fergusonite YNbO4 (C2/c); r2SCAN; theoretical density: 5.53 g/cm³; energy relative to competing phases: -113 meV atom⁻¹; atomization energy per atom: 7.12 eV per atom; vs observed: density 5.57 g/cm³ (β-fergusonite, calculated from cell)
PaFeSb (F-43m); r2SCAN; theoretical density: 10.63 g/cm³; energy relative to competing phases: 91 meV atom⁻¹; atomization energy per atom: 4.85 eV per atom